crystal	space group	case	theory	result
Mg4IrPtAl2	P-6m2	-	PET-OMat-S (machine-learned potential)	elastic constant C44 49.26 GPa; Poisson's ratio (Hill average) 0.279; longitudinal speed of sound in a polycrystal 4.967 km/s; transverse speed of sound in a polycrystal 2.751 km/s; elastic Debye temperature 349.0 K
In4 S3 Se1	Cm	(100) in-plane biaxial strain of -1%	LDA	energy relative to the unstrained cell 1.546 meV/atom; mean in-plane stress, positive in tension -0.966 GPa
MoNiCu2 intermetallic	P4mm	-	r2SCAN	energy of formation 0.08 eV per atom
S1 Se1 Zn2	Pmm2	-	r2SCAN	calculated band gap 2.17 eV
Ga1 In1 P1 Sb1	Cm	-	PBEsol	highest zone-centre vibration of the computed cell 337.7 cm⁻¹
palladium aluminum antimonide PdAlSb	F-43m	at the lattice parameters of NiAlSb	r2SCAN	lowest optical phonon at the zone centre (negative if imaginary) 220.7 cm⁻¹
cadmium antimonide CdSb2	I4122	(110) in-plane biaxial strain of +1.5%	r2SCAN	volume 32.8 Å³ per atom
tetragonal YC2	-	+1% [110] uniaxial strain	HSE06	density of states within about 0.2 eV of the Fermi level 0.224 states/eV per atom; mean Fermi velocity 10.51 10⁵ m/s; energy relative to the unstrained cell 0.840 meV/atom; uniaxial stress, positive in tension 1.950 GPa